Ca4Nb2O9 [P2_1/c], holes
functional: r2SCAN + spin-orbit coupling
remark: The holes are so heavy that they may hop rather than move in bands, which the calculation assumes
Seebeck coefficient at 900 K (doping 1e+18 per cm³): 857 μV/K
Seebeck coefficient at 900 K (doping 1e+19 per cm³): 659 μV/K
Seebeck coefficient at 900 K (doping 1e+20 per cm³): 460 μV/K
Seebeck coefficient at 900 K (doping 1e+21 per cm³): 263 μV/K

SrPdSi [P2_13], n-type carriers
functional: HSE06 + spin-orbit coupling
Seebeck coefficient at 900 K (doping 1e+18 per cm³): 25 μV/K
Seebeck coefficient at 900 K (doping 1e+19 per cm³): 25 μV/K
Seebeck coefficient at 900 K (doping 1e+20 per cm³): 25 μV/K
Seebeck coefficient at 900 K (doping 1e+21 per cm³): 23 μV/K

KErO2 [R-3m], holes
functional: hybrid DFT (HSE06)
Seebeck coefficient at 900 K (doping 1e+18 per cm³): 881 μV/K
Seebeck coefficient at 900 K (doping 1e+19 per cm³): 683 μV/K
Seebeck coefficient at 900 K (doping 1e+20 per cm³): 485 μV/K
Seebeck coefficient at 900 K (doping 1e+21 per cm³): 291 μV/K

Mg3MoO6 [R-3], holes
functional: r2SCAN + spin-orbit coupling
remark: The holes are so heavy that they may hop rather than move in bands, which the calculation assumes
Seebeck coefficient at 900 K (doping 1e+18 per cm³): 848 μV/K
Seebeck coefficient at 900 K (doping 1e+19 per cm³): 649 μV/K
Seebeck coefficient at 900 K (doping 1e+20 per cm³): 451 μV/K
Seebeck coefficient at 900 K (doping 1e+21 per cm³): 252 μV/K

Ta2NiRuSn2 [I-42d], holes
functional: HSE06 + spin-orbit coupling
Seebeck coefficient at 900 K (doping 1e+18 per cm³): -64 μV/K
Seebeck coefficient at 900 K (doping 1e+19 per cm³): 399 μV/K
Seebeck coefficient at 900 K (doping 1e+20 per cm³): 346 μV/K
Seebeck coefficient at 900 K (doping 1e+21 per cm³): 193 μV/K

Zn2AlO2N [Cmc2_1], holes
functional: HSE06 + spin-orbit coupling
Seebeck coefficient at 900 K (doping 1e+18 per cm³): 816 μV/K
Seebeck coefficient at 900 K (doping 1e+19 per cm³): 618 μV/K
Seebeck coefficient at 900 K (doping 1e+20 per cm³): 421 μV/K
Seebeck coefficient at 900 K (doping 1e+21 per cm³): 240 μV/K

BaInAlF6 [P3m1], holes
functional: r2SCAN + spin-orbit coupling
Seebeck coefficient at 900 K (doping 1e+18 per cm³): 817 μV/K
Seebeck coefficient at 900 K (doping 1e+19 per cm³): 618 μV/K
Seebeck coefficient at 900 K (doping 1e+20 per cm³): 420 μV/K
Seebeck coefficient at 900 K (doping 1e+21 per cm³): 221 μV/K

Cu2SnSeS2 [Cmc2_1], holes
functional: r2SCAN + spin-orbit coupling
remark: The undoped crystal's own electrons and holes change the coefficient by 10 μV/K or more up to 10¹⁹ per cm³ at 300 K, up to 10²⁰ at 600 K and up to 10²⁰ at 900 K, and the second set's often at heavier doping and lower temperature too. Those values, of which some even have their sign reversed, hang on the gap, and on giving electrons and holes the same relaxation time. r2SCAN usually makes a gap too narrow. HSE06 gives these bands a gap of 0.60 eV
Seebeck coefficient at 900 K (doping 1e+18 per cm³): -61 μV/K
Seebeck coefficient at 900 K (doping 1e+19 per cm³): -44 μV/K
Seebeck coefficient at 900 K (doping 1e+20 per cm³): 113 μV/K
Seebeck coefficient at 900 K (doping 1e+21 per cm³): 155 μV/K